[one-shot HSE06 on r2SCAN+rVV10 orbitals and geometries] self-supporting (101)-cut sheet of tetragonal anatase (I41/amd) TiO2 made up of 6 layers of cations, 2×1 cell, bare, doped with 2 In for Ti and 1 O vacancy per 39 Å² cell, dopants in the middle layers (remark: not checked against measurements): solution energy (taking up bixbyite In2O3 and giving off rutile TiO2) = 1.356 eV per In